Calculated properties

r²SCAN predicts that tetragonal K2HgGeSe4 (space group I-42m) has a formation energy of -0.83 eV/atom.
r²SCAN+U predicts that monoclinic Ca2NiIrO6 (space group P21/c) has a formation energy of -2.03 eV/atom.